a-InGaZnO (In:Ga:Zn = 5:1:6), O atom (bonded to 2 In and 2 Zn; 3.59 Å from the defect) (the higher in coupling of 2 such) at interstitial H (charge -1; as a hydroxyl; nearest metals Zn at 2.3 Å, Zn at 2.4 Å, Zn at 2.5 Å, In at 2.5 Å and Zn at 2.8 Å) by HSE06 on r²SCAN geometries (remark: such values missed their lab check; a learned potential made the glass; it may ionize in a larger cell; metals trap two of the electrons, and in HSE06 such forms are almost never as stable as charge +1) => electric quadrupole coupling constant C_Q of the O-17 nucleus 2.76 MHz
CaF₂(111) facet, reaction Ca(NMe2)* + F* + HNMe2(g) → Ca(NMe2)2* + HF(g) at a top Ca atom (originally bonded to 7 F), 1.52 nm² cell by RPBE//r²SCAN+rVV10 (remark: not checked against measurements; a state may be metastable) => reaction energy for uptake of the ligand 2.75 eV
C (Fd-3m), W on C's site, charge 0, spin 1, about Td symmetry, nucleus: C with 4 C at 1.54 to 1.56 Å, 2.96 Å from the atom with the most spin, mean of 12 alike by r²SCAN on HSE06 geometries (remark: in a test radical the isotropic part was over 25% off the all-electron value) => carbon-13 contact hyperfine coupling 0.13 MHz, dipolar part of the ¹³C hyperfine interaction, (A∥ − A_iso)/2 0.64 MHz
dissociation of adsorbed CH₃CH₂I into adsorbed CH₃CHI and H on Br-precovered Mo(110) (5.3 Br atoms per nm²), 1.12 nm² cell by RPBE//rev-vdW-DF2 (remark: the layer rearranges into a higher form than its reference, and a lower one may exist; the path may rise further; any barrier to entering the layer is left out; only an estimate, as no saddle converged; further bonds break past the saddle; the top lies below the separated reactants or products) => E_TS relative to the gas-phase reactant 0.55 eV
amorphous Ga-Zn mixed oxide with a molar Ga-to-Zn ratio of 1:1, O atom (neighbours Ga at 1.88 Å (which has 4 O), Ga at 1.92 Å (4 O), Ga at 1.98 Å (4 O); 1.92 Å from the defect) at an O vacancy (charge +2; the missing O was bonded to 2 Ga and 2 Zn; nearest metals Ga at 1.8 Å, Ga at 2.4 Å, Zn at 2.5 Å, Zn at 2.8 Å and Zn at 2.8 Å), 1 eV broadening, energy scale calibrated to ZnO's measured peak by r²SCAN with half a core hole (remark: not checked against measurements; a learned potential made the glass; includes a lasting rearrangement of the glass) => O K-edge absorption cross section at the 1st of 2 peaks 1.17 Mb, O K-edge XANES peak height (absolute cross section, 2nd of 2 peaks) 0.80 Mb
CHOH(ads) → HCO(ads) + H(ads) on Al-terminated Ni₂Al₃(101̄1) by harmonic transition-state theory on RPBE//rev-vdW-DF2 => log10 of the forward rate constant in s⁻¹ at 200 °C 5.8, log10 of the forward rate constant in s⁻¹ at 300 °C 7.0, log10 of the forward rate constant in s⁻¹ at 400 °C 7.9, log10 of the reverse rate constant in s⁻¹ at 300 °C, per site at unit coverages -5.4
CH₃CH(CH₃)OH* → CH₃CH(CH₃)O* + H* on Ir(111) precovered with 7.8 CO/nm², 1.03 nm² cell by harmonic transition-state theory on rev-vdW-DF2 (remark: this method missed its lab check on clean surfaces' barriers; the layer rearranges into a higher form than its reference, and a lower one may exist; any barrier to entering the layer is left out; may be too fast, as any rise to the separated fragments isn't counted) => log₁₀ of the reaction probability per gas-surface collision at 300 °C, without blocking by the layer -6.5
reaction Cu(dmap)* → Cu(CH3N(CH2)CH2CH(CH3)O)* + H* on Al/Cu-terminated θ-CuAl2(101), dmap: 1-dimethylamino-2-propoxide by RPBE//rev-vdW-DF2 (remark: this method puts whole depositions too far uphill; the surface itself rearranges) => reaction energy E_rxn, non-interacting separate adsorbates 0.36 eV
beta-Si3N4 (P63/m), P on Si's site next to interstitial O, net spin 0 μB at charge +1 and 1 μB at charge 0, in a metastable form at charge +1 by HISS (remark: it has rearranged away from the named sites; the pair isn't bound at some charges; this method missed its lab check) => E(+/0) - E_VBM 0.81 eV, E_CBM - E(+/0) 5.81 eV
layer of (100)-oriented o-Hf₀.₅Zr₀.₅O₂ with an amorphous SiO₂ underlayer, O atom (bonded to 1 Si at 1.59 Å and 1 Hf at 2.03 Å with an angle of 119°; 2.6 Å from the defect's centre; 1.1 Å into the amorphous SiO2 from the interface) at an O vacancy with added N (charge +1; 0.6 Å into the orthorhombic Hf0.5Zr0.5O2 from the interface) in a stack by r²SCAN ΔSCF on HSE06 geometries (remark: atoms' shifts narrowly missed their lab check; one small model of the interface; the alloy is an ordered stand-in; includes a wider rearrangement of the stack) => defect-induced shift in the O 1s binding energy of the same atom 0.24 eV
diamond-cubic Ge (Fd-3m), As on Ge's site next to P on Ge's site, net spin 1 μB at charge +1 and 0 μB at charge 0, in a metastable form at charge 0 by r²SCAN + one-dimensional multiphonon theory with HSE06 coupling (remark: the pair isn't bound at some charges; from an extrapolated curve; such values missed their lab check badly, and real capture can be far faster) => hole trapping cross-section at 300 K, direct multiphonon mechanism, trap charge 0 before capture 1.7e-15 cm²
Ru(acac)3 on the Si-covered Ru(0001) surface (Si coverage 15.7 nm⁻²), 1.59 nm² cell, acac: acetylacetonate by r²SCAN+rVV10//rev-vdW-DF2 (remark: the same calculation in rev-vdW-DF2 missed its lab check on clean surfaces; the search may have missed a lower arrangement of the layer) => surface binding energy of the adsorbate, E_b (negative if bound) -1.35 eV, change in adsorption energy relative to the clean surface (positive = weaker binding) 2.45 eV